When boron monoselenide (space group R-3m, #166) is calculated with the study of doping limits (r2SCAN+rVV10, against HSE06's band edges), the n-type dopability limit below the conduction-band minimum (CBM) is 0.10 eV. We ran HSE on Y4In2Se7 (space group P21/m) and found that its calculated Eg^dir is 1.23 eV. We ran a hydrogen-like model (on r2SCAN's band mass) on Cu replacing Zn in ZnHoPO (space group R-3m, #166) (remark: a hydrogen-like estimate; 4f levels left out) and found that its acceptor ionization energy ΔEA from the valence band edge is 0.02 eV and its energy separation between the deepest defect level and the nearest band edge is 0.02 eV. We ran r²SCAN on ReLaBa2O6 (space group P-1, #2) and found that its theoretical density is 7.29 g/cc, its energy above the convex hull of competing phases is 31 meV per atom, its E_coh is 6.08 eV atom⁻¹ and its density of states at the Fermi level is 0.21 per eV per atom. We ran r²SCAN on CoFeMn (012) (space group P21/m, #11) and found that its E_surf is 2.38 J/m². When PtPa3 (space group P42/mcm, #132) (spin-unpolarized) is calculated with r²SCAN, the ΔEf is -0.19 eV atom⁻¹. We ran r²SCAN on BaZnBO3F (space group P-6, #174) and found that its net magnetic moment μ is 0.00 μB/atom. We ran r²SCAN on SrZnHf2O6 (space group P-1) and found that its calculated Eg^dir is 4.62 eV. When Au2PtBa2 (131) (space group Cmcm, #63) is calculated with r²SCAN, the E_surf is 0.52 J/m². We ran r2SCAN+rVV10 on C8P4N12S8 (space group P-1, #2) and found that its theoretical density is 1.89 g/cc, its energy above the convex hull of competing phases is 229 meV per atom and its E_coh is 4.87 eV atom⁻¹. When Ga3Sc6Au2AgO15 (space group Cmc21, #36) is calculated with r²SCAN, the mean atomic volume is 12.3 Å3/atom. When NiLa4Li (space group F-43m, #216) is calculated with r²SCAN, the ΔEf is -0.10 eV atom⁻¹. When Be4W2H12C3O8F4 (space group Cmc21) is calculated with HSE, the calculated VBM–CBM gap is 6.45 eV. We ran GGA-PBEsol on PbAl2CdHf8N5 (space group P3m1, #156) and found that its mean atomic volume is 15.4 Å3/atom. We ran r²SCAN on Sn4Cu4La3 (space group Immm, #71) and found that its G-modulus is 46 GPa and its Young's modulus E is 116 GPa. When ScCu3S3 (space group R-3, #148) is calculated with r²SCAN, the ΔEf is -0.94 eV atom⁻¹. When Gd3NTe3 (space group Cmce, #64) is calculated with r2SCAN+rVV10, the net magnetic moment μ is 0.00 μB/atom. We ran r²SCAN on Al5Ru12Zr9Cs2Sb2 (space group P-4m2, #115) and found that its ΔEf is -0.71 eV atom⁻¹. When Ta4CN3 (01-12) (space group R3m, #160) is calculated with r²SCAN, the E_surf is 2.42 J/m². We ran DD-RSH-CAM with spin-orbit coupling on ordered InSe0.5S0.5 (space group Pmn21, #31) and found that its calculated energy by which the lowest direct gap exceeds the band gap with the DD-RSH-CAM functional is 0.56 eV. We ran r2SCANh on PtSr5Se4 (space group R-3m, #166) and found that its mean atomic volume is 30.4 Å3/atom. We ran r²SCAN on dicalcium stannate (space group Pbam, #55) and found that its ΔEf is -2.73 eV atom⁻¹. When HgBa3Na2As2S2 (space group P-3m1, #164) is calculated with HSE, the calculated VBM–CBM gap is 1.53 eV. We ran r²SCAN on Hf3In2N4 (space group P-3m1, #164) and found that its theoretical density is 10.05 g/cc, its E_coh is 6.16 eV atom⁻¹ and its density of states at the Fermi level is 0.194 per eV per atom.